Computed values

Within DFT-LDA, Ga incorporated on the Ge sublattice in GeBi<sub>2</sub>Te<sub>4</sub> in R-3m (sublattice concentration 1/4) is found to have a substitution energy E<sub>sub</sub> of -0.2 eV.
Within SevenNet-l3i5 (machine-learned potential), Li incorporated on the Au sublattice in aurostibite (AuSb<sub>2</sub>) (sublattice concentration 1/8) is found to have a substitution energy E<sub>sub</sub> of -0.3 eV.
Within DFT (PBEsol), Nb incorporated on the Re sublattice (next to 3 As, 3 Re and 3 S) in Re<sub>4</sub>As<sub>6</sub>S<sub>3</sub> in R3m (sublattice concentration 1/8) is found to have a substitution energy E<sub>sub</sub> of -0.2 eV.
Within DFT (PBEsol), Ge incorporated on the Al sublattice in C15 CaAl<sub>2</sub> (sublattice concentration 1/16) is found to have a substitution energy E<sub>sub</sub> of -0.3 eV.
Br incorporated on the Se sublattice in Mg<sub>2</sub>HgS<sub>2</sub>Se in P3m1 (sublattice concentration 1/4) was studied in RPBE (remark: doubtful: it includes the strain energy of another functional's geometry), where its substitution energy E<sub>sub</sub> equals 0.5 eV.
P incorporated on the C sublattice (next to 3 Hf and 3 Zr) in Hf<sub>2</sub>ZrC<sub>3</sub> in P-3m1 (sublattice concentration 1/12) was studied in DFT (PBE) (remark: doubtful: it includes the strain energy of another functional's geometry), where its substitution energy E<sub>sub</sub> equals 0.3 eV.
Within PBE+D3(BJ), Si substituting for Sb (next to 3 Se and 3 Te) in Sb2SeTe2 in R3m (1 in 14) (remark: doubtful) is found to have a substitution energy E<sub>sub</sub> of 0.7 eV.
Within r2SCAN meta-GGA, Nb substituting for Mo in WMoS4 in P-6m2 (1 in 4) (remark: doubtful: it includes the strain energy of another functional's geometry) is found to have a substitution energy E<sub>sub</sub> of -0.4 eV.
Within r2SCAN meta-GGA, In incorporated on the Ga sublattice (site 2 of 2) in ScGa<sub>2</sub>AlO<sub>6</sub> in R3 (sublattice concentration 1/8) (remark: doubtful: it includes the strain energy of another functional's geometry) is found to have a substitution energy E<sub>sub</sub> of 1.1 eV.
Within r²SCAN+rVV10, F incorporated on the H sublattice in delta-TiH<sub>2</sub> (sublattice concentration 1/16) (remark: doubtful: it includes the strain energy of another functional's geometry) is found to have a substitution energy E<sub>sub</sub> of -2.4 eV.
Ti incorporated on the Zr sublattice in cubic Laves phase ZrZn<sub>2</sub> (sublattice concentration 1/8) was studied in PET-OMat-S (machine-learned potential), where its substitution energy E<sub>sub</sub> equals 0.3 eV.
O incorporated on the N sublattice in Zr<sub>2</sub>N in P4<sub>2</sub>/mnm (sublattice concentration 1/8) was studied in DFT (PBE) (remark: doubtful: it includes the strain energy of another functional's geometry), where its substitution energy E<sub>sub</sub> equals -1.5 eV.
Sn incorporated on the Mg sublattice (site 2 of 2) in ordered MgGe<sub>0.5</sub>Si<sub>0.5</sub>O<sub>3</sub> in R3 (sublattice concentration 1/8) was studied in LAK (remark: doubtful: it includes the strain energy of another functional's geometry), where its substitution energy E<sub>sub</sub> equals 7.2 eV.
Within PET-OMat-S (machine-learned potential), P substituting for S (next to 3 Ta) in TaWS2Se2 in P3m1 (1 in 8) (remark: doubtful: it includes the strain energy of another functional's geometry) is found to have a substitution energy E<sub>sub</sub> of 1.8 eV.
Sn incorporated on the Sb sublattice in ordered InP<sub>0.5</sub>As<sub>0.25</sub>Sb<sub>0.25</sub> in P1 (sublattice concentration 1/4) was studied in r²SCAN+rVV10 (remark: doubtful: it includes the strain energy of another functional's geometry), where its substitution energy E<sub>sub</sub> equals 1.0 eV.
Within r2SCAN meta-GGA, Cd at a substitutional site in bcc In (sublattice concentration 1/32) (remark: doubtful: it includes the strain energy of another functional's geometry) is found to have a substitution energy E<sub>sub</sub> of 0.0 eV.
Within PBE+D3(BJ), Sb incorporated on the Sn sublattice (site 2 of 2) in TiSn<sub>3</sub>Se<sub>8</sub> in P-3m1 (sublattice concentration 1/9) is found to have a substitution energy E<sub>sub</sub> of 0.7 eV.
Ga incorporated on the Ge sublattice in Ge<sub>3</sub>N<sub>4</sub> in I-43d (sublattice concentration 1/12) was studied in revPBE (remark: doubtful: it includes the strain energy of another functional's geometry), where its substitution energy E<sub>sub</sub> equals 0.7 eV.
Within SevenNet-0+D3(BJ) (machine-learned potential), P incorporated on the N sublattice (next to 3 Al and 1 Ga) in ordered Ga<sub>0.5</sub>Al<sub>0.5</sub>N in P3m1 (sublattice concentration 1/18) is found to have a substitution energy E<sub>sub</sub> of 4.4 eV.
Within PET-OMAD-S (machine-learned potential), P substituting for Si (site 1 of 2) in 4H-SiC in P63mc (1 in 16) is found to have a substitution energy E<sub>sub</sub> of 0.8 eV.
Within DFT (PBEsol), C incorporated on the As sublattice in a sheet of BAs (sublattice concentration 1/16) is found to have a substitution energy E<sub>sub</sub> of 0.7 eV.
As incorporated on the Si sublattice (site 4 of 6) in ordered Ge<sub>0.4</sub>Si<sub>0.6</sub> in Cm (sublattice concentration 1/18) was studied in DFT-LDA (remark: doubtful: it includes the strain energy of another functional's geometry), where its substitution energy E<sub>sub</sub> equals 0.5 eV.
Within DFT-LDA, C incorporated on the N sublattice (site 2 of 4) in GeSi<sub>2</sub>N<sub>4</sub> in P2<sub>1</sub>/m (sublattice concentration 1/16) is found to have a substitution energy E<sub>sub</sub> of 4.3 eV.
Within DFT (PBE), Ge substituting for As in Rb3As in P63/mmc (1 in 6) is found to have a substitution energy E<sub>sub</sub> of 1.8 eV.